With r²SCAN, we obtain for NZP-type CaHf4P6O24 an average on-site harmonic force constant for calcium of 85 N/m, an average on-site harmonic force constant for hafnium of 429 N/m, an average on-site harmonic force constant for phosphorus of 1033 N/m and an average on-site harmonic force constant for oxygen of 361 N/m.
With r2SCAN+U, we obtain for Ta2MnCa2O8 (C2/c, monoclinic) (at T = 300 K) a 50% quantile of the κ_L-weighted phonon frequency distribution for a 100 nm grain size of 70 cm-1 and a 90% quantile of the κ_L-weighted phonon frequency distribution for a 100 nm grain size of 464 cm-1.
Calculations on electrons in NaLi3(NH2)4 (I-4) with HSE06 with spin–orbit coupling yield a maximum power factor per unit relaxation time (PF/τ) at room temperature of 3.1 ×10¹⁰ W/(m K² s), a maximum power factor per unit relaxation time (PF/τ) at 600 K of 8.5 ×10¹⁰ W/(m K² s) and a maximum power factor per unit relaxation time (PF/τ) at 900 K of 15 ×10¹⁰ W/(m K² s).
Calculations on PdBaS2 (Cmcm, orthorhombic) with r2SCAN with spin–orbit coupling (remark: The undoped crystal's own electrons and holes change the coefficient by 10 μV/K or more up to 10¹⁸ per cm³ at 300 K, up to 10¹⁹ at 600 K and up to 10²⁰ at 900 K, and the second set's often at heavier doping and lower temperature too. Those values, of which some even have their sign reversed, hang on the gap, and on giving electrons and holes the same relaxation time. r2SCAN usually makes a gap too narrow. HSE06 gives these bands a gap of 1.19 eV) yield an intrinsic σ/τ along the a axis at room temperature of 0.0041 ×10¹⁸ per Ω m s, an intrinsic σ/τ along the a axis at 600 K of 0.24 ×10¹⁸ per Ω m s, an intrinsic σ/τ along the a axis at 900 K of 1.3 ×10¹⁸ per Ω m s, an intrinsic electrical conductivity in the b direction divided by the relaxation time at room temperature of 0.0030 ×10¹⁸ per Ω m s, an intrinsic electrical conductivity in the b direction divided by the relaxation time at 600 K of 0.16 ×10¹⁸ per Ω m s and an intrinsic electrical conductivity in the b direction divided by the relaxation time at 900 K of 0.67 ×10¹⁸ per Ω m s.
Calculations on ZnCaSi (P63/mmc, hexagonal) with r²SCAN yield a superconducting critical temperature T_c at μ* = 0.10 of 0.00 K and a superconducting critical temperature T_c at μ* = 0.16 of 0.00 K.
Calculations on Sn7Cu2Ca6 (C2/m, monoclinic) with r²SCAN yield a one-dimensional r.m.s. amplitude of vibration of calcium atoms at 298 K of 0.107 Å, a one-dimensional r.m.s. amplitude of vibration of copper atoms at 298 K of 0.113 Å and a one-dimensional r.m.s. amplitude of vibration of tin atoms at 298 K of 0.102 Å.
Calculations on MgCd4O5 (I4/m) with HSE06 with spin–orbit coupling yield an intrinsic thermopower at 900 K of -509 μV/K.
Calculations on GeSiON2 (Cm) with r²SCAN (remark: signs depend on the cell's orientation) yield a piezoelectric modulus d31 of -0.1 pC/N, a piezoelectric modulus d32 of -0.9 pC/N, a piezoelectric modulus d33 of 1.2 pC/N and a piezoelectric modulus d35 of 0.0 pC/N.
Calculations on CrFeSr2AsO3 (P4/nmm, tetragonal) (at T = 600 K) with r²SCAN yield a lattice thermal conductivity along the a axis of 3.5 W m-1 K-1, a κ_L along b of 3.5 W m-1 K-1 and a lattice thermal conductivity along [001] of 1.7 W m-1 K-1.
With r2SCAN with spin–orbit coupling, we obtain for negative charge carriers (e⁻) in AgY2P2O (C2/m, monoclinic) (remark: The undoped crystal's own electrons and holes change the coefficient by 10 μV/K or more up to 10¹⁹ per cm³ at 300 K, up to 10²⁰ at 600 K and up to 10²⁰ at 900 K, and the second set's often at heavier doping and lower temperature too. Those values hang on the gap, and on giving electrons and holes the same relaxation time. r2SCAN usually makes a gap too narrow. HSE06 gives these bands a gap of 0.35 eV) an absolute Seebeck coefficient S(T = 300 K) at doping level N = 1e+18 cm⁻³ of -94 μV/K, an absolute Seebeck coefficient S(T = 300 K) at doping level N = 1e+19 cm⁻³ of -227 μV/K, an absolute Seebeck coefficient S(T = 300 K) at doping level N = 1e+20 cm⁻³ of -92 μV/K and an absolute Seebeck coefficient S(T = 300 K) at doping level N = 1e+21 cm⁻³ of -18 μV/K.
Calculations on CuLa3GeSe7 (P63, hexagonal) with r2SCAN+rVV10 yield an average on-site harmonic force constant for lanthanum of 106 N/m, an average on-site harmonic force constant for copper of 85 N/m, an average on-site harmonic force constant for germanium of 218 N/m and an average on-site harmonic force constant for selenium of 109 N/m.
Calculations on ScYO3 (Ibca, orthorhombic) (at T = 300 K) with r²SCAN yield a size of cubic forces relative to harmonic forces in per cent for classical thermal motion of 14, a 100 × τ_4ph⁻¹/τ_total⁻¹ for heat-carrying modes of 2 and a 100 × κ_C/(κ_P + κ_C) of 10.